Computed values

With r2SCAN+D3(BJ), we obtain for HfTiSSe3 (space group Pm) (+4.5% shear strain between [010] and [100]) an average nearest-neighbor distance of 2.518 Å, a distance from selenium to the closest atom in its first coordination shell of 2.561 Å and a longest Se bond length in the first coordination shell of 2.651 Å. With GGA-PBEsol, we obtain for MnCo2In3 (space group P4/mmm) a mass per unit volume of 9.425 g/cc, an average nearest-neighbor distance of 2.685 Å, a unit-cell parameter a of 3.017 Å, a c lattice constant of 10.01 Å and an average distance from the In site to the atoms in its nearest-neighbour shell of 2.856 Å. With DFT-LDA, we obtain for SrSc2HfO6 (space group R-3) (remark: doubtful: it includes the strain energy of another functional's geometry) a formation energy of -3.7 eV/atom. Calculations on ZnIn2SnSb4 (space group Amm2) with HSE (remark: doubtful: it includes the strain energy of another functional's geometry) yield a ΔE relative to the I-42m configuration of 10.67 meV per atom. With PET-OMAD-S (machine-learned potential), we obtain for W2CoAl3 (space group R-3m) (-1.5% biaxial strain parallel to (0001)) a strain-induced change in total energy of 7.748 meV per atom and a mean in-plane normal stress in the tension-positive convention of -6.297 GPa. Calculations on TiTa2VS8 (space group P2/m) with HSE06+D3(BJ) yield a cell volume per atom of 18 Å^3/atom. With HSE, we obtain for SrPdO3 (space group P63/mmc) (on the lattice of BaPdO3) a calculated bandgap energy of 3.2 eV. With HSE, we obtain for Mn6PtAl (space group Pm-3) a calculated bandgap energy of 0.0 eV. With sX-LDA, we obtain for Sn2GeSi5 (space group Amm2) a calculated minimum direct band gap of 0.426 eV. With r²SCAN, we obtain for SiN2O7 (space group P63/m) (remark: doubtful) a c lattice constant of 12.02 Å. With SCAN, we obtain for Sn4B2TeSe (space group P-6m2) a DOS within ~0.2 eV of E_F of 0.324 states/eV per atom. Calculations on Zn2Cd2SSeTe2 (space group Amm2) (-0.8% biaxial strain in the (001) plane) with HSE06@PBE yield a calculated minimum direct band gap of 1.310 eV.